First-principles data

| Compound | Space group | System | Method | Remark | Result |
|---|---|---|---|---|---|
| alpha-Al2O3 | R-3c | interstitial Ni, charge +3, spin 1/2, about Ci symmetry, nucleus: Al with 6 O at 1.82 to 2.06 Å, 3.72 Å from the atom with the most spin, mean of 2 alike | r²SCAN on HSE06 geometries | - | ²⁷Al quadrupolar coupling constant 3.09 MHz; integrated spin magnetization in the atom's Voronoi volume 0.003 electrons |
| w-AlN | - | Al-site Si next to Al-site Sc, charge 0, spin 1/2, about C1 symmetry, nucleus: Al with 4 N at 1.87 to 1.94 Å, 2.97 Å from the atom with the most spin | PBEsol on HSE06 geometries | - | ²⁷Al quadrupolar coupling constant -3.31 MHz; integrated spin magnetization in the atom's Voronoi volume 0.084 electrons |
| β-Ga$_{2}$O$_{3}$ | C2/m | Ga-site Li next to Ga-site Al, charge -1, spin 1/2, on the Ga site with 4 O at a mean 1.84 Å and the Ga site with 6 O at a mean 2.00 Å, about C1 symmetry, nucleus: Al with 6 O at 1.78 to 2.05 Å, part of the defect, 4.31 Å from the atom with the most spin | PBEsol on HSE06 geometries | - | ²⁷Al quadrupolar coupling constant -7.29 MHz; integrated spin magnetization in the atom's Voronoi volume 0.000 electrons |
| cubic Y2O3 | Ia-3 | Al on Y's site, charge +1, spin 1/2, on the Y site with 6 O at a mean 2.28 Å, about C1 symmetry, nucleus: Al with 4 O at 1.82 to 1.88 Å, part of the defect, 2.89 Å from the atom with the most spin | DD-PBE0 on HSE06 geometries | - | ²⁷Al quadrupolar coupling constant 3.63 MHz; integrated spin magnetization in the atom's Voronoi volume -0.006 electrons |
| Si2N2O | Cmc21 | Al on Si's site next to P on Si's site, charge -1, spin 1/2, about C1 symmetry, nucleus: Al with 1 O at 1.78 Å and 3 N at 1.82 to 1.84 Å, part of the defect, 2.9 Å from the atom with the most spin | PBEsol on HSE06 geometries | this charge is never the stable one | ²⁷Al quadrupolar coupling constant 5.87 MHz; integrated spin magnetization in the atom's Voronoi volume 0.004 electrons |
| 4H-SiC | P63mc | Al on Si's site next to Al on Si's site, 4H polytype, charge 0, spin 1, on the quasi-cubic site of Si and the quasi-cubic site of Si, about Cs symmetry, nucleus: Al with 4 C at 1.96 to 2.00 Å, part of the defect, 1.99 Å from the atom with the most spin, mean of 2 alike | HSE06 | the ground state is unsure; probably depends on the cell's size | ²⁷Al quadrupolar coupling constant 5.25 MHz; electric field gradient asymmetry parameter 0.43; integrated spin magnetization in the atom's Voronoi volume 0.031 electrons; N$_{s}$↑ − N$_{s}$↓ in the atom's PAW sphere -0.004 electrons; PAW-sphere p spin population of the atom 0.020 electrons; N$_{d}$↑ − N$_{d}$↓ in the atom's PAW sphere 0.014 electrons |
| tetragonal rutile SnO$_{2}$ | - | Sn-site Al next to Sn-site Al, charge 0, spin 1, about C1 symmetry, nucleus: Al with 6 O at 1.84 to 2.12 Å, part of the defect, 2.12 Å from the atom with the most spin | HSE06 | the sign means little, as η is near 1 | ²⁷Al quadrupolar coupling constant 4.26 MHz; electric field gradient asymmetry parameter 0.98 |
| HfZrO4 | Pc | Al on Hf's site next to La on Hf's site, polar orthorhombic phase, Hf and Zr in alternate (001) planes, charge -1, spin 1/2, about C1 symmetry, nucleus: Al with 6 O at 1.88 to 2.02 Å, part of the defect, 1.88 Å from the atom with the most spin | DD-PBE0 on HSE06 geometries | this charge is never the stable one | ²⁷Al quadrupolar coupling constant -5.34 MHz; integrated spin magnetization in the atom's Voronoi volume -0.010 electrons |
| hexagonal La2O3 | P-3m1 | Al on La's site next to Zr on La's site, charge 0, spin 1/2, about Cs symmetry, nucleus: Al with 4 O at 1.78 to 1.84 Å, 1 Zr at 3.12 Å and 2 La at 3.23 Å, part of the defect, 3.12 Å from the atom with the most spin | PBEsol on HSE06 geometries | this charge is never the stable one | ²⁷Al quadrupolar coupling constant 9.71 MHz; integrated spin magnetization in the atom's Voronoi volume 0.010 electrons |
| baddeleyite (ZrO$_{2}$) | - | Zr-site Ga next to Zr-site Al, charge -1, spin 1/2, about C1 symmetry, nucleus: Al with 6 O at 1.88 to 2.04 Å, part of the defect, 1.94 Å from the atom with the most spin | DD-PBE0 on HSE06 geometries | this charge is never the stable one | ²⁷Al quadrupolar coupling constant 3.84 MHz; integrated spin magnetization in the atom's Voronoi volume -0.008 electrons |